Calculated properties

compound; system; functional; remark; 0 K thermochemical limit for the reaction [eV]
gas-phase dissociative ionization e⁻ + AsH(NEt2)2 → As(NEt2)2 + H⁺ + 2 e⁻; -; ωB97M-V//ωB97X-D3(BJ); not checked against measurements; 16.27
gas-phase dissociative ionization e⁻ + Co(vtms)(CO)(NO) → Co(vtms)(CO)⁺ + NO + 2 e⁻; vtms: vinyltrimethylsilane; PBE0-D3(BJ)//ωB97X-D3(BJ); not checked against measurements; 8.01
ionizing electron–Cr(CO)4(N2) collision producing Cr(CO)4 + N2⁺ + 2e in the gas phase; -; PBE0-D3(BJ)//ωB97X-D3(BJ); -; 16.69
the gas-phase ion-pair formation e⁻ + Al(NMe2)3 → Al(NMe2)2⁻ + NMe2⁺ (rearranged) + e⁻; -; B2GP-PLYP-D3(BJ)//ωB97X-D3(BJ); not checked against measurements; 8.63
gas-phase dissociative ionization e⁻ + AlCl2(dmp) → AlCl2⁺ + dmp + 2 e⁻; dmp: 3-dimethylaminopropyl; CCSD(T)//ωB97X-D3(BJ); not checked against measurements; 12.67
gas-phase dissociative ionization e⁻ + Co(CO)(NO)(thf) → Co(CO)(thf)⁺ + NO + 2 e⁻; thf: tetrahydrofuran; ωB97M-V//ωB97X-D3(BJ); "not checked against measurements; the double hybrid and the other functionals disagree; spin-contaminated"; 7.14
gas-phase ion-pair formation e⁻ + MgCp(SiH3) → MgCp⁺ + SiH3⁻ + e⁻; -; r2SCAN-D4//ωB97X-D3(BJ); not checked against measurements; 7.78
gas-phase dissociative ionization e⁻ + SnMe3(NMe2) → SnMe3⁺ + NMe2 + 2 e⁻; -; CCSD(T)//ωB97X-D3(BJ); not checked against measurements; 9.19